crystal; space group; theory; avg. screening shift (Sc 2p3/2) [eV]
ZnSc9N10; P-3m1; r2SCAN; 1.52